Calculated properties

DFT (r2SCAN) predicts that Se-doped 4H-SiC (P6₃mc, 1.3×10²¹ cm⁻³, 2.78% of C sites substituted) (periodic array of neutral dopants, site beside 4 Si (hexagonal), at the undoped r2SCAN lattice, site symmetry m) (remark: not checked against measurements; another form is close in energy, and other methods may prefer it) has a mean NN distance d$_{NN}$ of Se of 2.283 Å, a shortest Se nearest-neighbor distance of 2.229 Å, a longest first-neighbour distance around the selenium atom of 2.434 Å, a displacement of the Se atom from its ideal lattice site of 0.12 Å, a mean NN distance d$_{NN}$ of the replaced atom (undoped host) of 1.886 Å and an average linear lattice expansion if the cell were free to relax of 0.665 %.